First-principles data

Calculations on LaIrAl4 (Cmcm) with r2SCAN yield a ħω_p (intraband, unscreened) of 4.29 eV, a minimum Drude plasma frequency over polarization directions of 2.48 eV, a lowest plasmon energy of 15.15 eV, a plasmonic figure of merit −ε′/ε″ at 633 nm of 0.29, a solar absorptance α_s (opaque) of 39 % and a visible light transmittance of a 10 nm film of 26 %.

With r2SCAN, we obtain for hexagonal YFeCo3B (P6/mmm) a logarithmic volume derivative of the magnetic moment of 0.91 and a bulk modulus −V(∂P/∂V) of 161 GPa.